* Ti4Sc2C3 (C2/m, monoclinic): r2SCAN (remark: without LO-TO splitting) highest zone-center phonon frequency 621 cm⁻¹